DFT results

monazite-type LaAsO4 (P21/c), (120) surface by DFT-r2SCAN => surface energy per unit area 0.7 J/m2